Computed values

Task: estimate the DFT-PBEsol result for a substitutional W impurity at the Ti site (site 2 of 2) in Ti3CrN4 (space group Pmmm, #47) (1 in 12) (remark: doubtful).
Answer: total magnetization of the cell 8.434 Bohr magnetons

Q: What does DFT (LDA) give for an IrSnSe(001) slab (space group P2_1/c, #14) (8.9 Å film)?
A: The calculated band gap is 0.00 eV.

Task: estimate the hybrid DFT (HSE06) result for SrYAu2Zn2 (space group P-3m1, #164).
Answer: N(E) within ~0.2 eV of EF 0.540 states/eV per atom

Q: What does DFT-PBEsol give for S substituting for P in Al5PSb4 (space group Cm) (1 in 5)?
A: The ΔE_sub is 0.10 eV.